Calculations on Se_N at a two-Si-backed N dangling-bond site near the Si$_{2}$N$_{2}$O/Si(001) interface (0.4 Å into the amorphous Si2N2O from interface 1) with HSE06 (remark: one site in one model; not checked against measurements) yield a passivation reaction energy (negative if exothermic) exchanging atoms with trigonal Se and N2 molecules (Fermi level at mid-gap of Si) of 1.28 eV.